Computed values

formula & case & method & remark & result \\
\hline
isolated W adatom on Al(111) & - & GGA-PBEsol & the same calculation in r2SCAN+rVV10 missed its lab check on metal adatoms; functionals disagree on its spin & adsorption energy from the free atom (negative if bound) -4.684 eV \\
Si22C22O33H66 supercell representing low-k OSG (SiCOH) with one terminal methyl per Si & reaction Si-O + HCl → Si-Cl + H-O of one molecule with one Si-O bond, single typical site: bond length 1.63 Å, Si under attack with 3 O and 1 C neighbors, departing O with 2 Si neighbors and a bond angle of 133° & transition-state theory on r2SCAN+rVV10 & not checked against measurements; the glass is a bond-switching model; rough, as the saddle's unstable mode wasn't resolved; no tunnelling or back reaction & log10 of the prefactor in s⁻¹ (including the zero-point term, 900 °C) 11.8 \\